DFT results

compound	symmetry	system	method	remark	result
VCoSi	R-3m	-	r²SCAN+rVV10	doubtful: the gap is so narrow that the bands may be inverted	hole conductivity effective mass (directional harmonic mean) 1.269 m₀
Al7P2As5	I-4m2	Zn substituting for Al (ZnAl) (site 2 of 4), 1 in 14	AM05	doubtful: it includes the strain energy of another functional's geometry	substitutional energy 1.50 eV
Au2SeCl2	P-1	-	HISS	-	calculated Eg^dir 1.448 eV; hole conductivity effective mass (directional harmonic mean) 0.553 m₀
Cd2ZnSSe2	P3m1	neutral Se vacancy (VSe) (site 2 of 4), 36-atom cell, from the pure elements	PET-MAD-S 1.6 (machine-learned potential)	-	ΔEf 2.66 eV
Ag4Cu	-	(0001) film, about 11 Å thick ({111} on the underlying cubic axes), with Au for the outermost Ag	PBEsol	doubtful	WF 5.07 eV
CsRbPb2Bi2	Imm2	(010) surface, 7.0 Å film	PBEsol	-	ionisation energy 3.56 eV
Ni2CuAl4	R3m	(11-20) surface, 6.9 Å film	r²SCAN	-	avg. NN distance rNN 2.391 Å; distance between the top and bottom atomic planes of the slab 5.691 Å; shortest interatomic distance 2.309 Å
Ba5P4	Cmce	(001) surface, 16.7 Å film	HSE06	-	ionisation energy 2.34 eV